Calculated properties

1. Li5NbO5 in C2/m: r2SCAN meta-GGA a-axis lattice thermal conductivity at 300 K (r2SCAN, phonon BTE) 2.57 W/m-K, κ_lat,b (300 K, BTE, r2SCAN) 6.38 W/m-K, lattice thermal conductivity along [001] at 300 K obtained by solving the BTE with r2SCAN force constants 2.86 W/m-K, Λ50 at 300 K (phonon BTE, r2SCAN) 7.4 nm, isotope-pure κph at T = 300 K, averaged over directions (BTE, r2SCAN) 3.96 W/m-K, relative weight of four-phonon processes in the scattering of heat-conducting phonons at 300 K (r2SCAN Boltzmann transport) 18.6 %
2. Bi17W3O34 in P1: HSE06, on the structure from r2SCAN+U+rVV10, of the electrons alone, at long wavelengths Δn 0.079, index of refraction (n) 2.331
3. PtSiSb in Pbca, temperature: 300: HSE06 hybrid DFT 4ph share of the total scattering rate of heat-carrying phonons at 300 K (HSE06 phonon BTE) 2.8 %, mean free path above which phonons carry half of the heat at 300 K (Boltzmann transport, HSE06) 146.2 nm
4. RhAgS₂ in #11: harmonic phonons in HSE06 (as a correction to r2SCAN's) HSE06 mean phonon frequency ⟨ω⟩ 236 cm^-1, ZPE (HSE06) 44.0 meV/atom, HSE06-calculated lowest vibrational frequency among modes that double the unit cell (negative for an unstable mode) 23 cm^-1, highest HSE06 phonon frequency 417 cm^-1, ⟨F⟩_Ag (HSE06) 82.5 N/m
5. Cs₄P₂Se₉ in #15, (010) slab: r2SCAN+rVV10 valence band maximum below the vacuum level 4.41 eV
6. MgTe₂O₅ in #60: r2SCAN meta-GGA ε∞ 4.15, wavenumber of the lowest optical phonon at the Γ point 41 cm^-1, wavenumber of the highest vibrational mode at the Brillouin zone center with TO–LO splitting 816 cm^-1
7. Ru₂ZrSc in #225: GGA-PBEsol logarithmically averaged phonon energy ħω_log 18.8 meV, λ⟨ω²⟩ 61 meV²
8. wurtzite-derived ZnSiN₂: HSE06 hybrid DFT maximum directional lattice thermal conductivity κ_lat at T = 300 K (BTE with HSE06 force constants) 61.07 W/m-K, HSE06 isotope effect P = κ_pure/κ_nat − 1 on the lattice thermal conductivity at 300 K 3.4 %
9. zinc-blende GaP in F-43m: fully quasi-harmonic phonons in HSE06 (with r2SCAN's k-mesh correction) directionally averaged coefficient of linear thermal expansion at 300 K from HSE06 within the full quasiharmonic approximation 5.0 10⁻⁶/K [experiment: linear thermal expansion coefficient = 5.3 10⁻⁶/K (cubic)]
10. NiCoSi in #62: r2SCAN, at 300 K with vibrations V(300 K) from r2SCAN with phonon contributions 10.76 Å³ per atom
11. chalcopyrite-type LiPN₂: r2SCAN meta-GGA calculated density 2.93 g/cm^3, energy relative to the most stable decomposition products -210 meV/atom
12. InScTe₃ in #160: DD-r2SCANH with spin-orbit coupling DD-r2SCANH minimum direct gap minus fundamental gap 0.13 eV
13. CaPtGe in Pnma: r2SCAN meta-GGA bulk modulus B0 100 GPa
14. SnP₂S₆ in #146: AMSET (on r2SCAN's bands) electron mobility in the photodiode 46.5 cm²/Vs, photodiode hole mobility μh 14.8 cm²/Vs
15. Mg2SbN3 in C2/m, temperature: 300, grain: 20: r2SCAN meta-GGA LTC in the direction of easiest heat flow at 300 K from the phonon Boltzmann equation at the r2SCAN level 15.10 W/m-K, isotope-pure κph at T = 300 K, averaged over directions (BTE, r2SCAN) 14.33 W/m-K, relative weight of four-phonon processes in the scattering of heat-conducting phonons at 300 K (r2SCAN Boltzmann transport) 3.8 %, Λ50 at 300 K (phonon BTE, r2SCAN) 89.5 nm, a-axis lattice thermal conductivity at 300 K (r2SCAN, phonon BTE) 15.09 W/m-K, κ_lat,b (300 K, BTE, r2SCAN) 14.47 W/m-K
16. KAg3TeSe in C2/m: r2SCAN+rVV10 theoretical band gap 0.27 eV
17. ordered Mg₀.₇₅Hg₀.₂₅Te in #215: r2SCAN+rVV10 (remark: without LO-TO splitting) top zone-centre optical mode 271 cm^-1
18. luzonite-type InGa3P4 in P-43m, (100) surface: r2SCAN+rVV10 E_surf 1.23 J/m2
19. CdSbS2Cl in Pnma: r2SCAN+rVV10 bulk modulus B0 44 GPa
20. In₃O₄ in #227: Boltzmann equation in r2SCAN r2SCAN BTE mode-averaged phonon linewidth normalized by frequency at 300 K 14.75 %
21. K₃Se₂S in #189: r2SCAN meta-GGA modulus of rigidity 10 GPa, modulus of elasticity in tension 25 GPa
22. Hf₂La₂O₇ pyrochlore: r2SCAN meta-GGA mean atomic volume 14.2 Å³ per atom
23. MoSc₂O₆ in #136: strained cells' stresses (r2SCAN) longitudinal elastic constant supplied to AMSET 315 GPa
24. Ca₄FeAl₅Si₆O₂₆H₂ in #6: HSE06, on the structure from r2SCAN+U, of the electrons alone, at long wavelengths Δn 0.008, index of refraction (n) 1.714